half-Heusler HfPtGe (F-43m); r²SCAN; lowest zone-centre optic mode frequency (negative when imaginary) 172.3 cm^-1; average lattice thermal conductivity at room temperature 18.40 W/m·K; directionally averaged lattice thermal conductivity at room temperature without isotope scattering 18.99 W/m·K
Ga2AlPSb2 (#156), +1.5% uniaxial strain along [1-100], other dimensions held; HSE06; N(E) within ~0.2 eV of EF 0.016 states/eV per atom
Hf3TaC (#221); PBEsol; E_f -0.22 eV per atom
CoNiTe2O2 (#99), +2.4% biaxial strain in the (001) plane; PBEsol; magnetic moment 0.14 Bohr magnetons per atom
KGdTe2 (R-3m), +1.6% uniaxial strain along [0001], other dimensions held; TASK; maximum site-projected spin moment 6.785 μB
Na2ZnSnSe4 (I-42m); PET-OMat-S (machine-learned potential); atomic volume 29.7 Å³ per atom
Ge2Si3C2 (#160), at 2 GPa; MACE-MPA-0 (machine-learned potential); atomic volume 14.8 Å³ per atom
Ag3Pd (I4/mmm); LDA (VWN); N(E) within ~0.2 eV of EF 0.293 states/eV per atom; ⟨vF⟩ 10.09 10⁵ m/s
Ta4As5P3 (#1); PBEsol; atomic volume 16.8 Å³ per atom
In3Ga2P2Bi3 (#5); PBEsol; arithmetic mean of the Voigt and Reuss shear moduli 23.93 GPa; Hill Young's modulus EH 61.66 GPa; isotropic Poisson ratio (VRH) 0.288; speed of sound (longitudinal, polycrystalline) 3.510 km s⁻¹; shear sound speed (polycrystalline) 1.915 km s⁻¹; elastic Debye temperature θD 205.0 K
KBeSb (#187); AM05 (remark: without LO-TO splitting); highest-frequency Γ mode without LO–TO splitting 504 cm^-1
MoCl6 (#148), at 8 GPa; r2SCAN+rVV10; theoretical electronic band gap 0.74 eV
tetraarsenic triselenide (As4Se3) (#166), at 3 GPa; rev-vdW-DF2; lowest zone-centre optic mode frequency (negative when imaginary) 48.60 cm^-1
rubidium aluminate (RbAlO2) (#122); r2SCAN+D3(BJ); E_f -2.83 eV per atom
Ga3SbN3As (#156), on the lattice of Ga3AlN3As; r²SCAN; ⟨dNN⟩ 2.084 Å; average first-shell bond length around the Sb site 2.547 Å
erbium oxysulphide (Er2O2S) (#164); HSE06; theoretical electronic band gap 3.63 eV